Relaxed structures from a DFT study of these cases:
- a 2-atom Mn cluster on TiN(111), with a full layer of O in the places of the next N
- a single Mn adatom on TiN(111), with a full layer of O in the places of the next N
- a 3-atom Mn cluster on TiN(111), with a full layer of O in the places of the next N
- a 4-atom Mn cluster on TiN(111), with a full layer of O in the places of the next N
- a 5-atom Mn cluster on TiN(111), with a full layer of O in the places of the next N
- a 6-atom Mn cluster on TiN(111), with a full layer of O in the places of the next N

They can include metastable forms and reference structures, such as a clean host or a free molecule. Learned potentials proposed many of the starting structures, and made any amorphous part.

A slab (Mn6N36O24Ti48, net moment 0.7 μB), relaxed in PBEsol with the first 48 atoms held:
114
Lattice="10.3475 0 0 -5.1737 8.9612 0 0 0 27.7" pbc="T T F"
O 1.725 0 2
O 6.898 0 2
O -0.862 1.494 2
O 4.311 1.494 2
O 1.725 2.987 2
O 6.898 2.987 2
O -0.862 4.481 2
O 4.311 4.481 2
O -3.449 5.974 2
O 1.725 5.974 2
O -0.862 7.468 2
O 4.311 7.468 2
Ti 3.449 0 2.95
Ti 8.623 0 2.95
Ti 0.862 1.494 2.95
Ti 6.036 1.494 2.95
Ti -1.725 2.987 2.95
Ti 3.449 2.987 2.95
Ti 0.862 4.481 2.95
Ti 6.036 4.481 2.95
Ti -1.725 5.974 2.95
Ti 3.449 5.974 2.95
Ti -4.312 7.468 2.95
Ti 0.862 7.468 2.95
N 0 0 4.17
N 5.174 0 4.17
N 2.587 1.494 4.17
N 7.761 1.494 4.17
N 0 2.987 4.17
N 5.174 2.987 4.17
N -2.587 4.481 4.17
N 2.587 4.481 4.17
N 0 5.974 4.17
N 5.174 5.974 4.17
N -2.587 7.468 4.17
N 2.587 7.468 4.17
Ti 1.725 0 5.389
Ti 6.898 0 5.389
Ti -0.862 1.494 5.389
Ti 4.311 1.494 5.389
Ti 1.725 2.987 5.389
Ti 6.898 2.987 5.389
Ti -0.862 4.481 5.389
Ti 4.311 4.481 5.389
Ti -3.449 5.974 5.389
Ti 1.725 5.974 5.389
Ti -0.862 7.468 5.389
Ti 4.311 7.468 5.389
N 3.45 0.009 6.61
N 0.866 1.487 6.61
N 6.033 1.493 6.612
N 3.449 2.983 6.606
N 8.618 2.974 6.6
N 0.874 4.476 6.6
N 6.032 4.475 6.604
N -1.727 5.985 6.592
N 3.451 5.981 6.608
N 0.866 7.476 6.607
N 6.03 7.473 6.607
N 3.452 8.957 6.608
Ti 7.75 1.472 7.834
Ti -0.004 2.987 7.799
Ti 5.165 2.982 7.842
Ti -2.575 4.486 7.792
Ti 2.609 4.48 7.828
Ti -0.001 5.967 7.787
Ti 5.181 5.968 7.83
Ti -2.593 7.483 7.809
Ti 2.587 7.473 7.843
Ti 5.169 0.002 7.856
Ti 10.34 0.003 7.864
Ti 2.585 1.504 7.857
N 1.72 0.009 9.049
N 9.476 1.468 9.039
N 1.74 2.98 9.043
N 6.897 2.963 9.028
N -0.867 4.469 8.968
N 4.304 4.481 9.026
N -3.458 5.989 9.006
N 1.749 5.979 9.019
N -0.875 7.493 9.023
N 6.914 0.005 9.051
N 4.303 1.494 9.059
N 4.308 7.478 9.067
Ti -1.694 2.951 10.138
Ti 0.85 4.474 10.078
Ti 6.007 4.481 10.135
Ti -1.722 5.975 10.063
Ti 6.002 1.43 10.248
Ti 0.836 1.466 10.23
Ti 3.522 2.989 10.236
Ti 3.525 5.979 10.229
Ti -4.329 7.509 10.234
Ti 0.881 7.493 10.157
Ti 3.406 0.062 10.254
Ti 3.422 8.958 10.311
O -2.543 4.494 11.238
O 10.341 0.006 11.253
O -0.013 5.929 11.265
O 2.523 1.606 11.394
O 7.717 1.576 11.357
O 5.274 2.996 11.359
O -0.046 3.074 11.393
O 2.566 4.519 11.36
O 5.303 5.962 11.369
O -2.563 7.406 11.406
O 2.527 7.367 11.371
O -0.07 8.835 11.387
Mn 1.666 3.118 12.578
Mn 6.962 3.094 12.582
Mn -3.376 5.846 12.631
Mn 1.655 5.941 12.637
Mn -0.85 7.287 12.606
Mn -0.781 4.464 12.878

A slab (Mn6N36O24Ti48, net moment 0.2 μB), relaxed in RPBE with the first 48 atoms held:
114
Lattice="10.3475 0 0 -5.1737 8.9612 0 0 0 27.7" pbc="T T F"
O 1.725 0 2
O 6.898 0 2
O -0.862 1.494 2
O 4.311 1.494 2
O 1.725 2.987 2
O 6.898 2.987 2
O -0.862 4.481 2
O 4.311 4.481 2
O -3.449 5.974 2
O 1.725 5.974 2
O -0.862 7.468 2
O 4.311 7.468 2
Ti 3.449 0 2.95
Ti 8.623 0 2.95
Ti 0.862 1.494 2.95
Ti 6.036 1.494 2.95
Ti -1.725 2.987 2.95
Ti 3.449 2.987 2.95
Ti 0.862 4.481 2.95
Ti 6.036 4.481 2.95
Ti -1.725 5.974 2.95
Ti 3.449 5.974 2.95
Ti -4.312 7.468 2.95
Ti 0.862 7.468 2.95
N 0 0 4.17
N 5.174 0 4.17
N 2.587 1.494 4.17
N 7.761 1.494 4.17
N 0 2.987 4.17
N 5.174 2.987 4.17
N -2.587 4.481 4.17
N 2.587 4.481 4.17
N 0 5.974 4.17
N 5.174 5.974 4.17
N -2.587 7.468 4.17
N 2.587 7.468 4.17
Ti 1.725 0 5.389
Ti 6.898 0 5.389
Ti -0.862 1.494 5.389
Ti 4.311 1.494 5.389
Ti 1.725 2.987 5.389
Ti 6.898 2.987 5.389
Ti -0.862 4.481 5.389
Ti 4.311 4.481 5.389
Ti -3.449 5.974 5.389
Ti 1.725 5.974 5.389
Ti -0.862 7.468 5.389
Ti 4.311 7.468 5.389
N 0.867 1.49 6.647
N 8.621 2.983 6.635
N 0.872 4.484 6.646
N 6.03 4.483 6.647
N -1.726 5.984 6.646
N 3.451 0.002 6.652
N 6.029 1.489 6.651
N 3.45 2.983 6.652
N 3.45 5.977 6.652
N 0.865 7.473 6.651
N 6.032 7.466 6.652
N 3.449 8.953 6.651
Ti 0.004 0.007 7.912
Ti 2.584 1.488 7.909
Ti 7.758 1.489 7.874
Ti -0.008 2.992 7.868
Ti 5.178 2.994 7.912
Ti -2.579 4.476 7.868
Ti 2.607 4.479 7.908
Ti -0.003 5.97 7.879
Ti 5.17 5.969 7.909
Ti -2.598 7.485 7.908
Ti 2.584 7.457 7.933
Ti -0.008 8.953 7.933
N 9.477 1.485 9.116
N 1.747 2.987 9.125
N 6.895 2.976 9.116
N -0.857 4.49 9.095
N 4.298 4.491 9.15
N -3.461 5.993 9.125
N 1.716 8.947 9.147
N -3.434 8.955 9.15
N 4.309 1.479 9.165
N 1.737 5.985 9.157
N -0.859 7.484 9.157
N 4.3 7.458 9.165
Ti -1.724 2.988 10.222
Ti 0.882 1.474 10.273
Ti 0.887 4.502 10.262
Ti 6.009 4.489 10.273
Ti -1.718 6.007 10.262
Ti 3.428 0.007 10.44
Ti 6.03 1.447 10.355
Ti 3.511 2.984 10.369
Ti 3.466 5.96 10.44
Ti 0.866 7.473 10.428
Ti 6.002 7.52 10.369
Ti 3.411 8.933 10.355
O -0.03 3.002 11.447
O -2.559 4.462 11.447
O 2.585 7.463 11.417
O -0.003 8.957 11.417
O -0.044 0.08 11.516
O 2.527 1.58 11.534
O 5.265 2.989 11.516
O 2.543 4.404 11.517
O -0.033 5.917 11.497
O 5.279 5.965 11.534
O -2.632 7.391 11.517
O 7.798 1.558 11.559
Mn -0.761 1.471 12.915
Mn 1.622 3.009 12.87
Mn 6.828 3.064 12.915
Mn -3.379 5.896 12.87
Mn -0.675 4.805 13.051
Mn -1.635 3.142 14.727

A slab (Mn6N36O24Ti48, net moment 0.2 μB), relaxed in PBEsol with the first 48 atoms held:
114
Lattice="10.3475 0 0 -5.1737 8.9612 0 0 0 27.7" pbc="T T F"
O 1.725 0 2
O 6.898 0 2
O -0.862 1.494 2
O 4.311 1.494 2
O 1.725 2.987 2
O 6.898 2.987 2
O -0.862 4.481 2
O 4.311 4.481 2
O -3.449 5.974 2
O 1.725 5.974 2
O -0.862 7.468 2
O 4.311 7.468 2
Ti 3.449 0 2.95
Ti 8.623 0 2.95
Ti 0.862 1.494 2.95
Ti 6.036 1.494 2.95
Ti -1.725 2.987 2.95
Ti 3.449 2.987 2.95
Ti 0.862 4.481 2.95
Ti 6.036 4.481 2.95
Ti -1.725 5.974 2.95
Ti 3.449 5.974 2.95
Ti -4.312 7.468 2.95
Ti 0.862 7.468 2.95
N 0 0 4.17
N 5.174 0 4.17
N 2.587 1.494 4.17
N 7.761 1.494 4.17
N 0 2.987 4.17
N 5.174 2.987 4.17
N -2.587 4.481 4.17
N 2.587 4.481 4.17
N 0 5.974 4.17
N 5.174 5.974 4.17
N -2.587 7.468 4.17
N 2.587 7.468 4.17
Ti 1.725 0 5.389
Ti 6.898 0 5.389
Ti -0.862 1.494 5.389
Ti 4.311 1.494 5.389
Ti 1.725 2.987 5.389
Ti 6.898 2.987 5.389
Ti -0.862 4.481 5.389
Ti 4.311 4.481 5.389
Ti -3.449 5.974 5.389
Ti 1.725 5.974 5.389
Ti -0.862 7.468 5.389
Ti 4.311 7.468 5.389
N 3.452 0.003 6.607
N 0.869 1.488 6.601
N 6.027 1.49 6.606
N 3.449 2.983 6.608
N 8.62 2.982 6.586
N 0.873 4.485 6.6
N 6.028 4.483 6.601
N -1.726 5.986 6.6
N 3.451 5.978 6.607
N 0.866 7.475 6.605
N 6.032 7.465 6.608
N 3.45 8.952 6.606
Ti 0.005 0.005 7.837
Ti 2.587 1.486 7.837
Ti 7.757 1.487 7.797
Ti -0.006 2.989 7.785
Ti 5.176 2.994 7.837
Ti -2.582 4.476 7.786
Ti 2.608 4.481 7.832
Ti 0 5.975 7.8
Ti 5.167 5.971 7.837
Ti -2.597 7.486 7.832
Ti 2.585 7.456 7.856
Ti -0.01 8.954 7.856
N 9.478 1.479 9.004
N 1.749 2.987 9.017
N 6.889 2.974 9.004
N -0.855 4.493 8.98
N 4.295 4.49 9.046
N -3.462 5.995 9.017
N 1.742 5.99 9.047
N -0.857 7.49 9.047
N 1.716 8.947 9.041
N -3.433 8.951 9.046
N 4.307 1.48 9.062
N 4.302 7.457 9.062
Ti 0.882 1.473 10.136
Ti 8.62 2.982 10.063
Ti 0.892 4.508 10.119
Ti 6.008 4.487 10.136
Ti -1.716 6.014 10.119
Ti 6.028 1.445 10.224
Ti 3.516 2.985 10.246
Ti 6.001 7.525 10.246
Ti 3.411 8.93 10.224
Ti 3.425 0.006 10.306
Ti 3.466 5.956 10.306
Ti 0.864 7.471 10.288
O 2.584 7.463 11.245
O -0.003 8.956 11.245
O -0.047 0.088 11.349
O -0.045 3.017 11.254
O 5.274 2.99 11.349
O -2.539 4.457 11.254
O -0.032 5.919 11.316
O 2.516 1.59 11.365
O 7.801 1.563 11.385
O 2.532 4.395 11.35
O 5.293 5.961 11.365
O -2.634 7.377 11.35
Mn -0.764 1.536 12.631
Mn 1.555 3.005 12.608
Mn 6.886 3.094 12.631
Mn -3.349 5.836 12.608
Mn -0.725 4.719 12.719
Mn -1.623 3.163 14.322
